one H bound in an O vacancy of amorphous InGaSnZnO (atomic ratio In:Ga:Sn:Zn = 2:1:1:2) (mean over sites) was studied in r²SCAN (remark: a learned potential made the glass; not checked against measurements), where its H incorporation energy per atom in the vacancy, referenced to H₂ gas, charge 0 when empty and +1 when filled, Fermi level at the CBM (negative is favorable) equals -0.67 eV and its H incorporation energy per atom in the vacancy, referenced to H₂ gas, charge +2 when empty and +1 when filled, Fermi level at the CBM (negative is favorable) equals 0.07 eV.